Computed values

SiCHCH2 adsorbed on Cu(111) | optB88-vdW//rev-vdW-DF2 (remark: the same calculation in rev-vdW-DF2 missed its lab check) | formation energy referenced to gas-phase CH4, SiH4 and H2 2.27 eV
C2H5 on Ru(10-15) | RPBE//rev-vdW-DF2 (remark: the same calculation in rev-vdW-DF2 missed its lab check) | formation energy referenced to gas-phase CH4 and H2 1.29 eV
Si(CH3)(OC(CH3)(CHC(CH3)(O))) adsorbed on Ir(111) | r2SCAN+rVV10//rev-vdW-DF2 (remark: the same calculation in rev-vdW-DF2 missed its lab check) | energy of formation from CH4(g), SiH4(g), H2O(g) and H2(g) 2.00 eV
SiH3SiHSiH3 on Si-terminated CoSi2(111) with 6.3 preadsorbed CH2CHCH2 per nm², 1.12 nm² surface supercell | r2SCAN+rVV10//rev-vdW-DF2 (remark: the same calculation in rev-vdW-DF2 missed its lab check on clean surfaces; the surface itself rearranges; an adsorbed state may be short-lived; the search may have missed a lower arrangement of the layer) | formation energy referenced to gas-phase SiH4 and H2 1.11 eV
Mo(cyclo[CCHCHCHCH])Cp adsorbed on Si-terminated hexagonal MoSi2(10-11) | r2SCAN+rVV10//rev-vdW-DF2 (remark: the same calculation in rev-vdW-DF2 missed its lab check) | formation energy referenced to solid Mo and gas-phase CH4 and H2 11.02 eV
cyclo-CCHCH2CH2CHCH_ads at the Co(0001) surface | optB88-vdW//rev-vdW-DF2 (remark: the same calculation in rev-vdW-DF2 missed its lab check) | formation energy referenced to gas-phase CH4 and H2 5.62 eV
near-interfacial H_i defect in an a-HfO2/a-InGaZnO4 stack, on the a-HfO2 side, 5.6 Å from interface 2, bonds: 1 O at charge +1, 2 Hf at charge -1, Fermi level at the valence band maximum of a-InGaZnO4, chemical potential from H2 molecules | HISS (remark: one site in one model; not checked against measurements) | formation energy of the defect with charge q = +1 -3.91 eV | formation energy of the defect with charge q = -1 4.66 eV
CH3CH2CHC on Al-terminated Al3Ti(110) | optB88-vdW//rev-vdW-DF2 (remark: the same calculation in rev-vdW-DF2 missed its lab check) | formation energy referenced to gas-phase CH4 and H2 3.32 eV
TiCl2 on the Si/Ti-terminated C54 TiSi2(131) surface (a < b < c setting) | rev-vdW-DF2 (remark: this method missed its lab check) | formation energy referenced to solid Ti and gas-phase HCl and H2 -5.23 eV
O2 molecule at an interstitial site in amorphous InGaZnO with an In:Ga:Zn ratio of 10:1:1, at a site beside a void where it rests at charge 0 as a triplet O2 molecule, with O bonded to In at 2.54 Å, and O bonded to Zn at 2.39 Å, Fermi level at the conduction band minimum, against O2 gas | HSE06 (relaxed in HSE06) (remark: a learned potential made the glass; not checked against measurements, and a related check on crystals missed; without dispersion; one site in one model; the glass itself moved as HSE06 relaxed it) | formation energy at charge -1 0.71 eV | formation energy at charge -2 0.49 eV
O vacancy close to the interface between SiO2 and 4H-SiC(1-100), 5.5 Å into the amorphous SiO2 from interface 2, at a site bonded to 2 Si, Fermi level at the VBM of 4H-SiC, against O2 molecules | HSE06 (remark: one site in one model; not checked against measurements) | formation energy of the defect with charge q = +2 4.35 eV | formation energy of the defect with charge q = +1 5.46 eV | formation energy of the defect with charge q = 0 5.40 eV
CHNH2 on Si-terminated NiSi2(111) | RPBE//rev-vdW-DF2 (remark: the same calculation in rev-vdW-DF2 missed its lab check) | formation energy referenced to gas-phase CH4, NH3 and H2 2.09 eV
Ti(N(CH3)2)2 adsorbed on Al-terminated γ-TiAl(110) | r2SCAN+rVV10//rev-vdW-DF2 (remark: the same calculation in rev-vdW-DF2 missed its lab check; the energy of spin polarization is rev-vdW-DF2's; the slab's lower magnetic state isn't used) | energy of formation from Ti(s), CH4(g), NH3(g) and H2(g) 1.36 eV
Sc(cyclo[C(CH2)CHCHCHCH])(MeCp) adsorbed on Al/Sc-terminated Al3Sc(111) | RPBE//rev-vdW-DF2 (remark: the same calculation in rev-vdW-DF2 missed its lab check) | formation energy referenced to solid Sc and gas-phase CH4 and H2 12.73 eV
one added water molecule (whole or as two hydroxyls) in amorphous In-Ga oxide (In:Ga = 1:2), at a site beside a void where it rests at charge 0 as two hydroxyls, with O bonded to Ga at 1.92 Å, Ga at 2.12 Å, In at 2.48 Å, and O bonded to Ga at 1.98 Å, Ga at 1.98 Å, Fermi level at the conduction band minimum, against water vapour | DD-PBE0 (remark: a learned potential made the glass; not checked against measurements, and a related check on crystals missed; without dispersion; one site in one model) | formation energy at charge 0 -0.94 eV
ruthenium aluminide in Pm-3m, neutral Al vacancy (V_Al) | r2SCAN (remark: not checked against measurements; the vacancy wasn't relaxed in its final electronic state; the vacancy reconstructs) | formation energy referenced to bulk Al 3.77 eV
chlorine incorporated in place of oxygen in an amorphous oxide of In, Ga and Zn in the atomic ratio 1:1:4, O site, pre-defect bonds 1.85/1.85 Å to Ga and 1.92 Å to Zn, E_F = E_C, vs. ½Cl2 and ½O2 | DD-PBE0 (remark: a learned potential made the glass; not checked against measurements; one site in one model; includes a lasting rearrangement of the glass) | formation energy at charge -1 3.46 eV
an interstitial O2 molecule in amorphous In-Ga-Zn oxide (In:Ga:Zn = 1:3:2), at a site beside a void where it rests at charge 0 as a triplet O2 molecule, with O bonded to no metal, and O bonded to no metal, Fermi level at the conduction band minimum, against O2 gas | DD-PBE0 (remark: a learned potential made the glass; not checked against measurements, and a related check on crystals missed; without dispersion; one site in one model) | formation energy at charge 0 0.86 eV | formation energy at charge -1 -0.30 eV | formation energy at charge -2 -1.53 eV
Al(CH3)2 adsorbate on the Al/Co-terminated CoAl(110) facet | optB88-vdW//rev-vdW-DF2 (remark: the same calculation in rev-vdW-DF2 missed its lab check; some starts fell apart, so it may be short-lived) | formation energy referenced to solid Al and gas-phase CH4 and H2 -0.21 eV
N on O's site in amorphous InGaZnO4 of low density (5.24 g/cm³), at an O site originally bonded to Ga at 1.81 Å, Ga at 1.85 Å, Zn at 2.01 Å, Fermi level at the conduction band minimum, against ½N2 and ½O2 | HSE06 (remark: a learned potential made the glass; not checked against measurements, and a related check on crystals missed; a single hole may be bound too weakly; one site in one model; may include the glass's own relaxation) | formation energy at charge 0 4.60 eV
Pt(CH3C(O)CHC(CH2)O) adsorbed on Si-terminated PtSi(011) (axes b < a < c) | optB88-vdW//rev-vdW-DF2 (remark: the same calculation in rev-vdW-DF2 missed its lab check) | energy of formation from Pt(s), CH4(g), H2O(g) and H2(g) 3.88 eV
oxygen interstitial defect in amorphous In-Ga-Zn oxide of metal composition In:Ga:Zn = 1:1:2, at a site where it rests at charge 0 as a peroxide ion, with O bonded to Ga at 2.13 Å, Zn at 2.16 Å, In at 2.22 Å, and O bonded to Ga at 1.91 Å, Zn at 2.10 Å, Zn at 2.11 Å, Fermi level at the conduction band minimum, against ½O2 | DD-PBE0 (remark: a learned potential made the glass; not checked against measurements, and a related check on crystals missed; one site in one model; includes a lasting rearrangement of the glass) | formation energy at charge -2 -1.45 eV
SiH on Si-terminated NbSi2(10-12) | rev-vdW-DF2 (remark: this method missed its lab check) | formation energy referenced to gas-phase SiH4 and H2 -0.79 eV
oxygen interstitial (O_i) in amorphous Ga-Zn oxide with Ga:Zn = 1:1, site with a peroxide configuration at q = 0, O–Ga and O–Zn bonds of 1.91 and 2.00 Å on one O and 1.89 and 2.32 Å on the other, respectively, E_F at the CBM, referenced to ½O2 | r2SCAN (remark: a learned potential made the glass; not checked against measurements, and a related check on crystals missed; a single hole may be bound too weakly; one site in one model; a lower form of another sort isn't counted) | formation energy at charge -1 -0.13 eV
fluorine incorporated in place of oxygen in an amorphous oxide of In, Ga and Zn in the atomic ratio 2:1:1, O site, d(O–Zn) = 1.99, 2.02 Å and d(O–In) = 2.15, 2.17 Å in the defect-free cell, E_F = E_CBM, chemical potentials from ½F2 and ½O2 | HSE06 (remark: a learned potential made the glass; not checked against measurements; one site in one model; includes a lasting rearrangement of the glass) | formation energy at charge -1 -0.31 eV
near-interfacial O_i defect in an a-HfO2/a-In3GaZn2O8 stack, 2.8 Å into the amorphous HfO2 from interface 1, bonded to 3 Hf + 1 O at charge +2, bonded to 3 Hf at charge -2, Fermi level at the VBM of amorphous In3GaZn2O8, against O2 molecules | HSE06 (remark: one site in one model; includes a wider rearrangement of the stack; the defect moves or rebonds away from this site; not checked against measurements) | formation energy of the defect with charge q = -2 3.01 eV
SiH3SiH2* on F-precovered Mo(110), 10.7 F nm⁻², 1.12 nm² surface supercell | RPBE//rev-vdW-DF2 (remark: the same calculation in rev-vdW-DF2 missed its lab check on clean surfaces; the layer rearranges into a higher form than its reference, and a lower one may exist; the layer has a lower arrangement that the search missed) | formation energy referenced to gas-phase SiH4 and H2 -1.30 eV | change in adsorption energy relative to the clean surface (positive = weaker binding) 0.29 eV
Rh(cod) adsorbed on Rh(211), cod: 1,5-cyclooctadiene | r2SCAN+rVV10//rev-vdW-DF2 (remark: the same calculation in rev-vdW-DF2 missed its lab check; the slab's lower magnetic state isn't used) | formation energy referenced to solid Rh and gas-phase CH4 and H2 6.27 eV
Ta vacancy in amorphous Ni50Ta50, average over sites | RPBE on r2SCAN geometries (remark: not checked against measurements; a learned potential made the glass; only 2 sites gave a value; sites were chosen for an easy hop of the host's atom) | formation energy referenced to bulk Ta 2.10 eV
fluorine incorporated in place of oxygen in an amorphous oxide of In, Ga and Zn in the atomic ratio 2:3:1, site average, E_F at the conduction-band edge, referenced to ½F2 and ½O2 | HSE06 (remark: a learned potential made the glass; not checked against measurements; some of its traps are shallow in r2SCAN, and may ionise in a larger cell) | formation energy at charge -1 0.65 eV
OH adspecies on the Si-terminated (011) surface of IrSi (cell axes b < a < c) | RPBE//rev-vdW-DF2 (remark: the same calculation in rev-vdW-DF2 missed its lab check) | formation energy referenced to gas-phase H2O and H2 -0.97 eV
TaCp(NH)(CO)2 adsorbed on N-terminated ε-TaN(10-11) | rev-vdW-DF2 (remark: this method missed its lab check; some starts fell apart, so it may be short-lived) | formation energy referenced to solid Ta and gas-phase CH4, H2O, NH3 and H2 3.50 eV